First-principles data

Formula & Case & Functional & Remark & Result \\
\hline
HCOOH* → CHOH* + O* on Ir(111) at a MeCp precoverage of 1.9 nm⁻² & 1.61 nm² surface supercell & RPBE//rev-vdW-DF2 & not checked against measurements & reaction energy (each species adsorbed separately) 0.37 eV \\
CH$_{3}$CH$_{2}$OH* → CH$_{3}$CH$_{2}$O* + H* on Rh(111) at a MeCp precoverage of 1.9 nm⁻² & 1.57 nm² surface supercell & RPBE//rev-vdW-DF2 & the reactant is unbound in this method, so this means little & activation barrier from the adsorbed reactant 0.71 eV \\
surface step Al(Me-amd)(C$_{2}$H$_{5}$)$_{2}$* → Al(C$_{2}$H$_{5}$)$_{2}$* + Me-amd* on the Al/Ru-terminated RuAl(110) surface & Me-amd: N,N'-dimethylacetamidinate & rev-vdW-DF2 & this method missed its lab check & activation barrier from the adsorbed reactant 0.24 eV; energy of the transition state relative to the gas-phase reactant -2.14 eV \\
(101) face of alpha-cristobalite SiO$_{2}$ carrying 4.9 hydroxyls per square nanometre as single silanols & Cl atom (in Cl3HW; bonded to W; Cl-W 2.32 Å; one of 2 alike) of the adsorbed product of the step O-WCl4* + AlHMe2 → O-WHCl3* + AlMe2Cl (earlier: WCl5 binds at O-H and loses Cl as HCl), at a coverage of 0.61/nm² & r²SCAN ΔSCF on r²SCAN+rVV10 geometries & not checked against measurements; the product may have lower forms & core-level Cl 2p3/2 binding-energy shift (relative to Cl bonded to H in gaseous HCl) -3.25 eV; initial-state part of the Cl 2p3/2 shift (relative to Cl bonded to H in gaseous HCl) -0.78 eV; final-state (screening) part of the Cl 2p3/2 shift (relative to Cl bonded to H in gaseous HCl) -2.47 eV \\